DFT results

When Al_Ge point defect in unsupported puckered 2D GeSe is calculated with rev-vdW-DF2 (remark: not checked against measurements), the formation energy when neutral (from fcc Al and diamond-structure Ge) is -0.27 eV.

When OH on S's site in free-standing monolayer SnS (puckered) is calculated with HSE06 hybrid DFT (remark: not checked against measurements), the formation energy when neutral (from O2 gas, H2 gas and α-S) is -0.54 eV.

We ran rev-vdW-DF2 on free-standing 2H-MoSe₂ monolayer with Nb at the Se site (remark: a lower bound, as the guest's own compounds aren't counted; not checked against measurements) and found that its formation energy when neutral (Mo-rich, with Nb from bcc Nb) is 3.13 eV and its formation energy when neutral (Se-rich, with Nb from bcc Nb) is 4.05 eV.

When adjacent substitutional niobium (on the tungsten site) and chlorine (on the sulfur site) in free-standing monolayer 2H-WS₂ is calculated with r2SCAN+rVV10 (remark: a lower bound, as the guest's own compounds aren't counted; not checked against measurements), the formation energy when neutral (W-rich, with Nb from bcc Nb and Cl from Cl2 gas) is -2.46 eV and the formation energy when neutral (S-rich, with Nb from bcc Nb and Cl from Cl2 gas) is -3.73 eV.

When Sb on S's site in free-standing monolayer 1T-ZrS2 is calculated with HSE06 hybrid DFT (remark: not checked against measurements), the formation energy when neutral (from solid Sb and α-S) is 3.37 eV.

We ran rev-vdW-DF2 on Ag on N's site in free-standing monolayer h-BN (remark: not checked against measurements) and found that its formation energy when neutral (from fcc Ag and N2 gas) is 8.27 eV.

When Si_Se point defect in suspended monolayer 1T-ZrSe₂ is calculated with rev-vdW-DF2 (remark: depends on the cell's size; a carrier spreads over the cell; not checked against measurements), the formation energy when neutral (from diamond-structure Si and solid Se) is 3.56 eV.

When the In adatom on free-standing penta-PdSe₂ monolayer is calculated with HSE06 hybrid DFT (remark: a hybrid suits the metal reservoir poorly; not checked against measurements), the formation energy when neutral (from solid In) is 0.79 eV.

When substitutional phosphorus on the selenium sublattice of an unsupported 2H-WSe₂ monolayer at 4% tensile biaxial strain is calculated with rev-vdW-DF2 (remark: a lower bound, as the guest's own compounds aren't counted; not checked against measurements), the formation energy when neutral (W-rich, with P from black P) is 0.59 eV and the formation energy when neutral (Se-rich, with P from black P) is 1.27 eV.

When free-standing 2H-MoTe₂ monolayer with Ag at the Mo site is calculated with HSE06 hybrid DFT (remark: a lower bound, as the guest's own compounds aren't counted; not checked against measurements), the formation energy when neutral (Mo-rich, with Ag from fcc Ag) is 3.95 eV and the formation energy when neutral (Te-rich, with Ag from fcc Ag) is 2.95 eV.

We ran rev-vdW-DF2 on the Se_S–V_S complex with the vacancy across the layer in free-standing monolayer 2H-MoS₂ (remark: not checked against measurements) and found that its formation energy when neutral (from solid Se and α-S) is 3.32 eV.

When Ga on Sn's site in free-standing monolayer SnSe (puckered) is calculated with rev-vdW-DF2 (remark: a lower bound, as the guest's own compounds aren't counted; not checked against measurements), the formation energy when neutral (Sn-rich, with Ga from solid Ga) is 0.54 eV and the formation energy when neutral (Se-rich, with Ga from solid Ga) is -0.14 eV.